DFT results

Calculations on the oxidative addition reaction Co(CH₂CHCH₂)(CO)₂ + HI → CoH(CH₂CHCH₂)I(CO)₂ in the gas phase with PBE0-D3(BJ)//ωB97X-D3(BJ) (remark: the same calculation in ωB97M-V missed its lab check on transition metals' reaction enthalpies; a species has a lower, rearranged form; the path may end in a higher isomer of the product) yield a reaction enthalpy at 298 K of -67.4 kJ/mol.